Relaxed structures from a DFT study of Y on Mg's site in MgZnSe2 (P-4m2)

They can include metastable forms and reference structures, such as a clean host or a free molecule. Learned potentials proposed many of the starting structures, and made any amorphous part.

A periodic cell (Mg11Se24YZn12, net moment 1 μB), relaxed in HSE06:
48
Lattice="-4.0806 -8.1612 -5.8158 4.0806 -8.1612 5.8158 -8.1612 4.0806 5.8158" pbc="T T T"
Zn -6.177 -6.175 -3.003
Se -2.013 -12.298 -1.48
Se -6.09 -8.155 -1.52
Se -2.011 -8.157 -1.507
Se -6.181 -4.116 -1.539
Se -2.026 -4.022 -1.467
Mg -4.094 -12.208 0.003
Mg -8.144 -8.136 -0.031
Mg -4.06 -8.15 0.01
Mg -8.225 -4.067 -0.029
Mg -4.133 -4.075 -0.026
Y -0.321 0.03 0.292
Se -4.08 -10.181 1.529
Se -0.065 -10.192 1.496
Se -8.131 -6.105 1.504
Se -4.049 -6.104 1.507
Se -0.022 -6.121 1.498
Se -8.124 -2.034 1.506
Se -4.079 -2.039 1.495
Se 0.116 -14.033 1.698
Se 0.085 -2.244 1.692
Zn -6.132 -10.19 2.89
Zn -6.081 -6.095 2.881
Zn -2.034 -6.137 2.933
Zn -6.091 -2.033 2.888
Zn -2.082 -2.034 2.916
Zn -2.062 -10.198 2.956
Zn -10.062 -6.157 3.003
Zn -10.046 -1.989 3.002
Se 1.938 -8.177 4.079
Se -1.963 -8.16 4.337
Se -6.084 -8.14 4.263
Se -6.113 -4.069 4.286
Se -2.046 -4.081 4.298
Se -6.103 0.027 4.27
Se -6.27 -12.184 4.353
Mg -4.04 -8.165 5.784
Mg -8.104 -8.104 5.78
Mg -8.133 -4.077 5.82
Mg -4.081 -4.083 5.807
Mg -8.116 -0.036 5.79
Mg 0.134 -8.094 5.885
Se -4.11 -6.134 7.297
Se -4.069 -2.017 7.29
Se -0.107 -6.044 7.365
Zn -6.163 -6.189 8.616
Zn -6.119 -1.996 8.631
Zn -2.128 -6.048 8.746

A periodic cell (Mg11Se24YZn12, charge -1), relaxed in HSE06:
48
Lattice="-4.0806 -8.1612 -5.8158 4.0806 -8.1612 5.8158 -8.1612 4.0806 5.8158" pbc="T T T"
Zn -6.248 -7.231 -3.715
Se -6.155 -4.156 -1.593
Se -2.003 -12.283 -1.45
Se -2.005 -8.118 -1.495
Se -6.128 -8.157 -1.382
Se -2.044 -4.007 -1.449
Mg -8.097 -4.013 -0.051
Mg -4.205 -4.03 -0.051
Mg -4.099 -12.177 0.031
Mg -8.185 -8.092 0.032
Mg -4.05 -8.099 0.027
Y -0.261 -0.011 0.202
Se -0.103 -10.202 1.492
Se -4.043 -10.132 1.537
Se -0.03 -6.119 1.519
Se -8.132 -6.042 1.539
Se -4.038 -6.049 1.522
Se -8.095 -2.001 1.53
Se -4.102 -2.029 1.526
Se 0.168 -14.093 1.66
Se 0.107 -2.245 1.702
Zn 1.947 -10.284 2.787
Zn -6.091 -10.131 2.878
Zn -6.067 -6.054 2.895
Zn -6.088 -2.007 2.922
Zn -2.071 -1.927 2.92
Zn -10.064 -6.13 3.034
Zn -2.042 -6.103 2.975
Zn -10.059 -1.953 2.964
Zn -2.064 -10.232 3.053
Se 1.909 -8.188 4.06
Se -6.165 -12.133 4.335
Se -6.068 -8.097 4.273
Se -1.956 -8.131 4.348
Se -6.105 -4.039 4.329
Se -2.035 -4.032 4.293
Se -6.129 0.057 4.306
Mg -8.079 -8.15 5.821
Mg -4.019 -8.138 5.803
Mg -8.141 -4.081 5.842
Mg -4.049 -4.045 5.825
Mg -8.148 -0.038 5.815
Mg 0.139 -8.06 5.919
Se -4.147 -6.103 7.314
Se -4.077 -1.992 7.334
Se -0.214 -5.989 7.37
Zn -6.134 -1.981 8.663
Zn -2.163 -6.022 8.766

A periodic cell (Mg11Se24YZn12, net moment 1 μB), relaxed in HSE06 with forces of up to 0.12 eV/Å left:
48
Lattice="-4.0806 -8.1612 -5.8158 4.0806 -8.1612 5.8158 -8.1612 4.0806 5.8158" pbc="T T T"
Zn -6.185 -6.165 -2.988
Se -2.01 -12.31 -1.503
Se -6.097 -8.158 -1.537
Se -2.03 -8.167 -1.526
Se -6.183 -4.113 -1.54
Se -2.036 -4.032 -1.493
Mg -4.073 -8.166 0.002
Mg -8.229 -4.079 -0.04
Mg -4.133 -4.099 -0.031
Y -0.333 -0.006 0.268
Se -4.069 -10.2 1.52
Se -0.059 -10.217 1.468
Se -8.139 -6.118 1.493
Se -4.045 -6.125 1.507
Se -0.031 -6.132 1.474
Se -4.108 -2.067 1.49
Se -8.156 -2.045 1.491
Se 0.08 -14.073 1.664
Se 0.079 -2.259 1.668
Zn -6.13 -10.21 2.865
Zn -2.045 -10.201 2.942
Zn -6.088 -6.113 2.868
Zn -2.029 -6.15 2.938
Zn -6.122 -2.056 2.874
Zn -2.095 -2.022 2.876
Zn -10.076 -6.166 2.983
Zn -10.083 -2 2.979
Se 1.955 -8.187 4.024
Se -6.077 -8.163 4.244
Se -6.117 0.007 4.247
Se -6.265 -12.212 4.321
Se -1.927 -8.175 4.333
Se -6.131 -4.088 4.273
Se -2.049 -4.079 4.276
Mg -4.02 -8.187 5.752
Mg -8.102 -8.132 5.756
Mg -8.153 -4.092 5.804
Mg -4.086 -4.092 5.78
Mg -0.014 -4.059 5.793
Mg -8.131 -0.05 5.769
Mg -4.074 0.019 5.764
Mg 0.197 -8.129 5.883
Se -4.099 -6.153 7.263
Se -0.09 -6.061 7.341
Se -4.066 -2.025 7.263
Zn -6.151 -6.207 8.577
Zn -6.122 -1.997 8.592
Zn -2.115 -6.077 8.711

A periodic cell (Mg11Se24YZn12, charge -3), relaxed in HSE06:
48
Lattice="-4.0806 -8.1612 -5.8158 4.0806 -8.1612 5.8158 -8.1612 4.0806 5.8158" pbc="T T T"
Zn -6.254 -6.086 -2.697
Se -2.093 -12.097 -1.624
Se -1.989 -4.21 -1.608
Se -6.078 -8.21 -1.442
Se -6.169 -4.015 -1.388
Se -1.983 -8.145 -1.342
Mg -3.975 -4.084 -0.098
Mg -0.057 -4.137 -0.036
Mg -3.935 -12.185 0.05
Mg -4.014 -8.27 0.113
Mg -8.119 -8.168 0.065
Mg -8.282 -4.063 0.128
Se 0.041 -10.315 1.463
Se -7.987 -6.152 1.545
Se -3.987 -6.086 1.476
Se 0.05 -6.131 1.541
Se -4.026 -2.085 1.538
Se -0.125 -2.133 1.509
Se -7.981 -1.933 1.5
Se -4.139 -10.244 1.624
Se -0.146 -13.989 1.822
Zn -10.187 -5.189 2.189
Zn -10.174 -2.734 2.345
Zn -2.04 -10.271 2.794
Zn 2.02 -10.347 2.918
Zn -1.977 -6.126 2.898
Zn -5.962 -6 2.923
Zn 2.071 -6.043 3.049
Zn -2.044 -2.108 3.002
Zn -6.033 -2.001 2.951
Zn -7.245 -10.126 3.791
Se -5.89 -12.399 4.083
Se -1.953 -8.195 4.247
Se 2.034 -8.245 4.23
Se -6.006 -7.943 4.313
Se -6.066 -4.008 4.339
Se -1.993 -4.141 4.387
Se -6.077 -0.012 4.365
Mg -8.203 -8.325 5.632
Mg 0.06 -8.233 5.79
Mg -3.993 -8.116 5.753
Y -7.918 -11.979 5.874
Mg -8.1 -4.124 5.89
Mg -4.041 -4.104 5.878
Se 0.063 -6.194 7.291
Se -4.158 -2.052 7.295
Se -4.056 -6.152 7.352
Zn -1.983 -6.264 8.653

A periodic cell (Mg11Se24YZn12, charge -2, net moment 1 μB), relaxed in HSE06 with forces of up to 0.10 eV/Å left:
48
Lattice="-4.0806 -8.1612 -5.8158 4.0806 -8.1612 5.8158 -8.1612 4.0806 5.8158" pbc="T T T"
Zn -6.208 -7.218 -3.748
Zn -1.916 -10.21 -2.683
Se -6.163 -4.138 -1.58
Se -2.005 -12.327 -1.42
Se -6.135 -8.124 -1.388
Se -1.995 -8.1 -1.442
Se -2.036 -3.99 -1.414
Mg -4.108 -12.177 0.023
Mg -8.184 -8.083 0.037
Mg -4.06 -8.092 0.026
Mg -8.102 -4.019 -0.019
Mg -4.204 -4.03 -0.046
Mg 0.01 -4.024 0.05
Mg 0.014 -8.157 0.07
Se -0.113 -10.256 1.461
Se -4.058 -10.128 1.54
Se -0.013 -6.079 1.517
Se -4.053 -6.048 1.542
Se -8.112 -1.997 1.548
Se -4.125 -2.032 1.538
Se -8.148 -6.049 1.564
Se 0.221 -14.21 1.666
Se 0.158 -2.124 1.693
Zn 1.943 -10.344 2.773
Zn -2.029 -1.854 2.849
Zn -6.104 -10.139 2.892
Zn -6.088 -6.062 2.912
Zn -6.107 -2.011 2.94
Zn -2.056 -10.222 3.04
Zn -2.025 -6.081 2.97
Zn -10.065 -1.955 3.044
Se 1.777 -8.245 3.968
Se -6.148 -12.139 4.341
Se -6.093 -8.108 4.294
Se -1.961 -8.118 4.344
Se -2.031 -3.991 4.263
Se -6.142 0.053 4.325
Se -6.118 -4.046 4.351
Mg -4.026 -8.155 5.797
Y 3.714 -8.168 5.834
Mg -4.034 -4.044 5.808
Mg -8.105 -8.265 5.857
Mg 0.141 -8.053 5.939
Se -4.144 -6.111 7.293
Se -4.075 -1.996 7.325
Se -0.228 -5.979 7.381
Zn -6.118 -1.999 8.71
Zn -2.176 -6.029 8.781

A periodic cell (Mg11Se24YZn12, charge +1), relaxed in DD-RSH-CAM:
48
Lattice="-4.0806 -8.1612 -5.8158 4.0806 -8.1612 5.8158 -8.1612 4.0806 5.8158" pbc="T T T"
Zn -6.18 -6.102 -2.85
Se -2.041 -12.268 -1.493
Se -6.117 -8.162 -1.508
Se -2.039 -8.162 -1.514
Se -6.101 -4.058 -1.5
Se -2.031 -4.057 -1.486
Mg -8.155 -8.162 -0.005
Mg -4.074 -8.148 -0.008
Y -12.231 -4.085 0.008
Mg -8.097 -4.073 0.028
Mg -4.073 -4.084 0.012
Se -4.065 -10.194 1.474
Se -0.019 -10.186 1.493
Se -8.158 -6.125 1.499
Se -4.087 -6.122 1.499
Se -0.024 -6.137 1.498
Se -8.159 -2.028 1.504
Se -4.081 -2.038 1.502
Se 0.008 -14.156 1.604
Se 0.002 -2.172 1.608
Zn -6.098 -10.136 2.84
Zn -2.052 -10.193 2.902
Zn -6.114 -6.114 2.901
Zn -2.061 -6.122 2.904
Zn -6.117 -2.047 2.906
Zn -10.131 -6.142 2.961
Zn -2.109 -2.067 2.969
Zn -10.131 -2.019 2.966
Se -5.99 -12.241 4.21
Se 1.927 -8.164 4.215
Se -6.129 -8.159 4.3
Se -2.073 -8.161 4.296
Se -6.125 -4.081 4.3
Se -2.057 -4.105 4.327
Se -6.11 -0.003 4.304
Mg -4.095 -8.159 5.805
Mg -0.068 -8.175 5.812
Mg -8.158 -8.107 5.794
Mg -8.157 -4.079 5.8
Mg -4.1 -4.087 5.812
Mg -0.011 -4.078 5.809
Mg -8.144 -0.057 5.795
Se -4.08 -6.124 7.316
Se 0.022 -6.131 7.293
Se -4.08 -2.044 7.31
Zn -6.137 -6.179 8.659
Zn -2.019 -6.185 8.661
Zn -6.137 -1.987 8.655

A periodic cell (Mg11Se24YZn12, net moment 1 μB), relaxed in DD-RSH-CAM with forces of up to 0.12 eV/Å left:
48
Lattice="-4.0806 -8.1612 -5.8158 4.0806 -8.1612 5.8158 -8.1612 4.0806 5.8158" pbc="T T T"
Zn -6.18 -6.18 -3.002
Se -2.014 -12.301 -1.461
Se -6.089 -8.154 -1.499
Se -2.013 -8.157 -1.495
Se -6.18 -4.119 -1.528
Se -2.026 -4.02 -1.45
Mg -4.097 -12.205 0.001
Mg -8.143 -8.136 -0.03
Mg -4.06 -8.149 0.01
Mg -8.219 -4.067 -0.029
Mg -4.136 -4.079 -0.028
Y -0.317 0.026 0.287
Se -4.078 -10.18 1.515
Se -0.067 -10.189 1.481
Se -8.133 -6.105 1.49
Se -4.047 -6.105 1.493
Se -0.024 -6.123 1.483
Se -8.126 -2.034 1.49
Se -4.083 -2.045 1.479
Se 0.117 -14.026 1.688
Se 0.085 -2.252 1.683
Zn -6.131 -10.189 2.888
Zn -6.081 -6.094 2.879
Zn -2.034 -6.138 2.935
Zn -6.092 -2.033 2.887
Zn -2.087 -2.029 2.917
Zn -2.061 -10.197 2.957
Zn -10.061 -6.16 3.006
Zn -10.046 -1.986 3.005
Se 1.929 -8.176 4.084
Se -6.082 -8.14 4.276
Se -6.113 -4.068 4.3
Se -2.046 -4.078 4.309
Se -6.103 0.026 4.284
Se -6.26 -12.184 4.365
Se -1.958 -8.16 4.355
Mg -4.037 -8.166 5.783
Mg -8.102 -8.101 5.781
Mg -8.134 -4.076 5.818
Mg -4.079 -4.083 5.806
Mg -8.116 -0.039 5.791
Mg 0.137 -8.094 5.893
Se -4.111 -6.133 7.281
Se -0.11 -6.037 7.349
Se -4.069 -2.018 7.274
Zn -6.165 -6.193 8.615
Zn -6.121 -1.992 8.628
Zn -2.128 -6.049 8.745

A periodic cell (Mg11Se24YZn12, charge -1), relaxed in DD-RSH-CAM:
48
Lattice="-4.0806 -8.1612 -5.8158 4.0806 -8.1612 5.8158 -8.1612 4.0806 5.8158" pbc="T T T"
Zn -6.25 -7.186 -3.672
Se -6.153 -4.178 -1.592
Se -2.008 -8.117 -1.483
Se -2.005 -12.286 -1.435
Se -6.128 -8.156 -1.354
Se -2.044 -4.006 -1.432
Mg -8.09 -4.017 -0.054
Mg -4.208 -4.038 -0.054
Mg -4.101 -12.169 0.025
Mg 0.018 -8.16 0.025
Mg -8.187 -8.09 0.036
Mg -4.047 -8.096 0.031
Y -0.264 -0.015 0.2
Se -0.105 -10.2 1.475
Se -4.04 -10.13 1.523
Se -0.032 -6.121 1.504
Se -8.133 -6.041 1.527
Se -4.036 -6.049 1.511
Se -8.101 -2.002 1.512
Se -4.11 -2.037 1.51
Se 0.163 -14.089 1.644
Se 0.112 -2.25 1.689
Zn 1.947 -10.289 2.784
Zn -6.09 -10.133 2.877
Zn -6.067 -6.053 2.894
Zn -6.093 -2.01 2.921
Zn -2.072 -1.915 2.91
Zn -10.063 -6.132 3.037
Zn -2.04 -6.104 2.979
Zn -10.063 -1.953 2.968
Zn -2.061 -10.239 3.051
Se 1.907 -8.189 4.064
Se -6.158 -12.134 4.35
Se -6.068 -8.098 4.286
Se -6.106 -4.04 4.345
Se -2.036 -4.022 4.3
Se -6.128 0.055 4.318
Se -1.95 -8.136 4.366
Mg -8.08 -8.146 5.819
Mg -4.018 -8.139 5.801
Mg -4.047 -4.044 5.823
Mg -8.147 -0.04 5.815
Mg 0.149 -8.067 5.925
Se -4.144 -6.103 7.298
Se -0.218 -5.983 7.346
Se -4.077 -1.993 7.32
Zn -6.136 -1.978 8.66
Zn -2.16 -6.024 8.767

A periodic cell (Mg11Se24YZn12, charge -2, net moment 1 μB), relaxed in DD-RSH-CAM with forces of up to 0.11 eV/Å left:
48
Lattice="-4.0806 -8.1612 -5.8158 4.0806 -8.1612 5.8158 -8.1612 4.0806 5.8158" pbc="T T T"
Zn -6.18 -7.153 -3.738
Zn -1.932 -10.189 -2.698
Se -6.161 -4.158 -1.568
Se -2.018 -12.295 -1.416
Se -6.13 -8.113 -1.386
Se -1.978 -8.112 -1.387
Se -2.031 -4.011 -1.396
Mg -4.123 -12.165 0.018
Mg -8.177 -8.081 0.036
Mg -4.068 -8.092 0.036
Mg -4.202 -4.051 -0.045
Mg -8.1 -4.026 -0.015
Mg 0.037 -8.159 0.111
Mg 0.018 -3.97 0.058
Se -0.105 -10.291 1.439
Se -4.056 -10.128 1.535
Se -4.048 -6.055 1.543
Se -0.013 -6.044 1.496
Se -4.144 -2.052 1.515
Se -8.11 -2.005 1.539
Se -8.151 -6.051 1.561
Se 0.236 -14.226 1.672
Se 0.162 -2.079 1.691
Zn -2.039 -1.835 2.821
Zn -6.105 -10.145 2.897
Zn -6.088 -6.068 2.921
Zn -6.109 -2.017 2.947
Zn -2.044 -10.236 3.033
Zn -2.014 -6.083 2.978
Zn -10.061 -1.981 3.06
Se 1.719 -8.242 3.932
Se -6.09 -8.115 4.311
Se -2.036 -3.975 4.264
Se -6.136 0.052 4.34
Se -6.14 -12.143 4.352
Se -1.959 -8.133 4.358
Se -6.119 -4.051 4.371
Mg -8.112 -8.307 5.849
Mg -4.022 -8.162 5.797
Y 3.669 -8.153 5.755
Mg -4.031 -4.047 5.808
Mg 0.152 -8.063 5.959
Se -4.142 -6.117 7.281
Se -4.074 -1.996 7.313
Se -0.232 -5.969 7.356
Zn -6.213 -6.293 8.585
Zn -6.119 -1.975 8.705
Zn -2.173 -6.033 8.784

A periodic cell (Mg11Se24YZn12, charge -3), relaxed in DD-RSH-CAM:
48
Lattice="-4.0806 -8.1612 -5.8158 4.0806 -8.1612 5.8158 -8.1612 4.0806 5.8158" pbc="T T T"
Zn -6.264 -6.076 -2.689
Se -2.103 -12.059 -1.624
Se -1.99 -4.235 -1.607
Se -6.074 -8.211 -1.436
Se -6.172 -4.007 -1.366
Se -1.983 -8.146 -1.314
Mg -3.973 -4.088 -0.102
Mg -3.94 -12.174 0.049
Mg -0.06 -4.153 -0.04
Mg -4.02 -8.275 0.119
Mg -8.115 -8.169 0.056
Mg -8.284 -4.054 0.141
Se 0.029 -10.324 1.445
Se -7.983 -6.158 1.527
Se -3.983 -6.088 1.46
Se 0.066 -6.135 1.538
Se -4.022 -2.09 1.524
Se -0.131 -2.141 1.478
Se -7.978 -1.92 1.491
Se -4.168 -10.245 1.626
Se -0.156 -13.976 1.819
Zn -10.19 -5.226 2.232
Zn -10.172 -2.708 2.383
Zn -2.053 -10.273 2.797
Zn 2.011 -10.361 2.911
Zn -1.972 -6.126 2.896
Zn -5.962 -6.004 2.916
Zn -2.037 -2.112 3
Zn -6.03 -1.999 2.953
Zn 2.088 -6.031 3.061
Zn -7.19 -10.123 3.739
Se -5.882 -12.4 4.1
Se 2.026 -8.253 4.237
Se -1.951 -8.197 4.256
Se -5.998 -7.939 4.334
Se -6.07 -4.012 4.35
Se -1.993 -4.145 4.4
Se -6.078 -0.007 4.379
Mg -8.214 -8.334 5.618
Mg 0.056 -8.237 5.791
Mg -3.984 -8.11 5.754
Y -7.921 -11.963 5.878
Mg -8.096 -4.127 5.897
Mg -4.043 -4.108 5.871
Se 0.064 -6.189 7.271
Se -4.061 -6.147 7.341
Se -4.157 -2.054 7.266
Zn -1.982 -6.261 8.646

A periodic cell (Mg11Se24YZn12, net moment 1 μB), relaxed in DD-RSH-CAM with forces of up to 0.11 eV/Å left:
48
Lattice="-4.0806 -8.1612 -5.8158 4.0806 -8.1612 5.8158 -8.1612 4.0806 5.8158" pbc="T T T"
Zn -6.174 -6.169 -2.977
Se -2.022 -12.318 -1.494
Se -6.101 -8.154 -1.508
Se -2.031 -8.161 -1.518
Se -6.173 -4.11 -1.531
Se -2.033 -4.022 -1.476
Mg -4.067 -8.16 -0.003
Mg -8.22 -4.076 -0.049
Mg -4.128 -4.096 -0.026
Y -0.292 -0.01 0.252
Se -4.069 -10.199 1.494
Se -0.056 -10.215 1.451
Se -8.144 -6.11 1.481
Se -4.059 -6.125 1.495
Se -0.043 -6.134 1.465
Se -4.111 -2.068 1.477
Se -8.147 -2.048 1.477
Se 0.089 -14.07 1.655
Se 0.075 -2.268 1.668
Zn -6.124 -10.211 2.856
Zn -2.049 -10.201 2.931
Zn -6.099 -6.11 2.877
Zn -2.044 -6.142 2.936
Zn -6.119 -2.053 2.882
Zn -2.102 -2.009 2.883
Zn -10.08 -6.167 2.985
Zn -10.077 -1.99 2.977
Se 1.959 -8.189 4.061
Se -6.231 -12.217 4.305
Se -6.09 -8.166 4.257
Se -1.952 -8.175 4.34
Se -6.129 -4.085 4.296
Se -2.058 -4.074 4.293
Se -6.11 0.011 4.268
Mg -4.041 -8.188 5.756
Mg -8.12 -8.134 5.755
Mg -8.156 -4.089 5.803
Mg -4.086 -4.094 5.793
Mg -0.023 -4.066 5.792
Mg -8.126 -0.049 5.77
Mg -4.078 0.019 5.78
Mg 0.171 -8.147 5.856
Se -4.091 -6.157 7.252
Se -0.067 -6.077 7.309
Se -4.074 -2.027 7.256
Zn -6.148 -6.192 8.584
Zn -6.133 -2.015 8.602
Zn -2.086 -6.083 8.694
